First-principles data

(20-1)-oriented monoclinic HfZr4O surface (space group C2/c, no. 15) | r²SCAN | work function: 4.19 eV
ThNi5Si3 (space group Pnma), (101) surface, no spin | r²SCAN | work function: 3.55 eV